First-principles data

Within r²SCAN, Ag₄Hg₂Sn₂Se₃STe₄ in Cm, no. 8 (remark: doubtful: it includes the strain energy of another functional's geometry) is found to have a ΔE_mix vs. Fmm2 Ag₂HgSnSe₂Te₂ and Fmm2 Ag₂HgSnS₂Te₂ of -0.127 meV atom⁻¹.